{"formula": "Hf2OS", "sg": "P63/mmc", "xc": "PBE", "magnetic moment [μB/atom]": 0.00}
{"formula": "RbNbS3", "sg": "No. 186", "xc": "HSEsol", "magnetic moment [μB/atom]": 0.00}